DFT results

PaVO₅(031) (#57) by DFT-PBEsol => ionization potential 6.81 eV
BaCu₂O₂(100) (#141) by DFT-r2SCAN => ionization potential 3.42 eV
Mg₄Zn₃O₇(101̄0) (#173) by DFT-r2SCAN => ionization potential 6.14 eV
CoAlF₆(211) (#225) by DFT-r2SCAN => ionization potential 9.08 eV
Rb₂BaSiO₄(111̄) (#12) by DFT (LDA) => ionization potential 3.71 eV
CdTe₂(100) (#205) by r2SCAN+rVV10 => ionization potential 4.84 eV
BeGaAlO₄(001) (#74) by DFT-r2SCAN => ionization potential 6.51 eV
Na₂LuBiTe₄(101̄) (#13) by r2SCAN+rVV10 => ionization potential 5.06 eV
K₃Na₂Ag₃Sn₄O₁₂(101) (#12) by DFT-r2SCAN => ionization potential 4.45 eV
Ca4HfO6 (R-3c), (11-20) surface by DFT-r2SCAN => ionization potential 4.65 eV
LiCaPO₄(100) (#82) by DFT-r2SCAN => ionization potential 7.61 eV
InPa₂O₆(0001) (#164) by r2SCAN+rVV10 => ionization potential 5.70 eV
3R-AgRhO₂(011̄2) by DFT-r2SCAN => ionization potential 4.66 eV
Li₃InSb₂(110) (#122) by r2SCAN+rVV10 => ionization potential 4.42 eV
YWO₄(1̄11) (#2) by DFT-r2SCAN => ionization potential 4.92 eV
Ba₂LuBO₂N₂(101) (#123) by DFT-r2SCAN => ionization potential 2.71 eV
LaIn3S6 (P21/m), (10-1) surface by DFT-r2SCAN => ionization potential 6.23 eV
CsCuWTe₄(100) (#82) by DFT-r2SCAN => ionization potential 4.82 eV
Mg27TeSe26 (F-43m), (110) surface by DFT-r2SCAN => ionization potential 6.35 eV
CsAg₇Bi₈F₃₂(111) (#139) by DFT-PBEsol => ionization potential 6.09 eV
DyOF(101) (#129) by DFT-r2SCAN (remark: 4f levels left out) => ionization potential 6.30 eV
Sr₃Mg₄ON₄(011̄8) (#166) by DFT-r2SCAN => ionization potential 3.00 eV
Cs₃MgCl₅(100) (#140) by r2SCAN+rVV10 => ionization potential 5.99 eV
Gd₄Bi₂O₉(0001) (#164) by DFT-r2SCAN => ionization potential 7.12 eV